Computed values

zinc-blende ZnS (F$\bar{4}$3m, no. 216), substitutional C on the Zn site (C$_{Zn}$), chemical potentials referenced to the elemental phases | r2SCAN with HSE06 band edges (remark: not checked against measurements) | E$_{form}$ (E$_{F}$ at midgap) 6.70 eV | preferred defect charge q with the electron chemical potential at mid-gap 1 e